Computed values

aqueous conversion of [Zr(H3SiO4)(OH)3(H2O)2] (distorted octahedral, singlet, ligand bound by 1 O, protonated at O ×3) to [Zr(H3SiO4)(OH)3(H2O)3] (capped trigonal prismatic, singlet, ligand bound by 1 O, protonated at O ×3), balanced by liquid water; ligand, in any protonation state: silicate / LC-ωPBE-D3(BJ)/SMD//B3LYP-D4 with no outer waters (remark: not checked against measurements) / standard Gibbs energy change (ΔG°, 25 °C) 49.5 kJ mol⁻¹
tetragonal PbTiO3 (space group P4mm), As on O's site, on the 1b site with 1 Ti neighbours at a mean 1.76 Å / r²SCAN / Q_Bader(As), q = +5 1.41 e / Q_Bader(As), q = +3 0.79 e / Q_Bader(As), q = +1 -0.47 e / Q_Bader(As), q = 0 -0.78 e / Q_Bader(As), q = -1 -1.06 e
gas-phase reaction Ba(Me-amd)2 + H2O → Ba(OH)(Me-amd) + HMe-amd, Me-amd: N,N'-dimethylacetamidinato / transition-state theory on r2SCAN-D4//PBE0-D3(BJ) (remark: not checked against measurements; the saddle lies below the separated products; the reactants first form a complex; the barrier from the reactants' complex may be much higher; at the collision or kT/h limit) / log10 of the rate per molecule in s⁻¹ at a co-reactant partial pressure of 100 Pa and 200 °C 7.0
free-standing (010) slab of monoclinic (P21/c) ZrO2 with 12 cation layers, unpassivated / LDA on r2SCAN+rVV10 geometries (remark: not checked against measurements) / surface energy σ (mean of both faces) 1.60 J m⁻² / E − E(bulk monoclinic P21/c) 222.6 meV per cation / magnitude of the vacuum potential step across the slab 0.00 eV
bond scission in CHCCHCHC* to give CHCCH* and CHC* on the N-terminated ε-TaN(10-11) slab / rev-vdW-DF2 (remark: the barrier may be far too high, as the path may not begin at the reactant's lowest pose) / TS bond distance of the cleaving C–C bond 2.00 angstrom / ν‡ (magnitude of the imaginary frequency, fixed slab) 176 cm^-1 / total net Bader charge of the adsorbed species in the TS geometry -1.98 e / zero-point energy correction to the forward activation energy -0.04 eV
wurtzite ZnO (space group P63mc), vacancy on O's site, neutral, 1e20 defects/cm³ / r2SCAN + T-matrix and Boltzmann transport (remark: this method missed its lab check; a lower structure may have been missed; this charge state may not be the stable one) / lattice thermal conductivity perpendicular to the c axis at 300 K 32.1 W/(m K) / c-axis lattice thermal conductivity κ_L at 300 K 35.8 W/(m K)
gaseous ZrCpMe⁺, doublet, cation of: (cyclopentadienyl)(methyl)zirconium / ωB97X-D3(BJ) / E_ZPE 3.238 eV
extra H atom at an interstitial site near the amorphous HfO2/amorphous InGa3Zn2O8 interface, distance to interface 2 = 1.9 Å, in a-InGa3Zn2O8, CN(O) = 1 at q = +1, CN(In) = 1 at q = -1 / HSE (remark: one site in one model) / net spin polarization N↑ − N↓ in charge state +1 0.00 μ_B / nearest-neighbor distance of the H atom, to O, charge state +1 0.974 angstrom / intrinsic atomic orbital (IAO) partial charge of H in charge state +1 0.35 e
clean (100) surface of TiN, reaction SiH2I2 → SiH2I* + I*, A = 1.16 nm², P = 10 Pa / transition-state theory on rev-vdW-DF2//r2SCAN+rVV10 (remark: this method missed its lab check on sticking probabilities; no saddle was found) / log10 of the one-way (forward) rate per site in s⁻¹ at 250 °C, with no reverse reaction 4.1
CaF2-type nickel disilicide, substitutional Pt impurity at the Ni site (Pt_Ni) / GGA-PBEsol (remark: not checked against measurements) / formation energy change ΔE_form for a -1.5% hydrostatic change in cell volume 140 meV / formation energy change ΔE_form for a +1.5% hydrostatic change in cell volume -132 meV / formation energy relative to the unstrained crystal at -2% biaxial strain in the (001) plane 103 meV / formation energy relative to the unstrained crystal at +2% biaxial strain in the (001) plane -113 meV / formation energy relative to the unstrained crystal at -1% strain under [100] uniaxial stress 14 meV / formation energy relative to the unstrained crystal at +1% strain under [100] uniaxial stress -16 meV
the gas-phase reaction SiH3F → SiH2F + H / ωB97M(2)//PBE0-D3(BJ) / bond dissociation enthalpy at 298 K 395.0 kJ mol⁻¹
HZO (space group No. 7), oxygen divacancy (V_O–V_O), ordered alloy, ground-state structure in each charge state / DD-r2SCAN (remark: the pair may not be bound; not checked against measurements) / trace of the relaxation volume tensor for q = +4, E_F at the VBM -0.6 Å^3 / relaxation volume in charge state +4 with the Fermi level at the conduction band minimum 8.1 Å^3 / linear strain dependence of the formation energy under in-plane biaxial tension on (001), defect charge +4, Fermi level pinned at the valence band edge 55 meV/% / dE_f/dε (uniaxial stress ∥ [100], tensile ε > 0, q = +4, E_F = E_VBM) 29 meV/%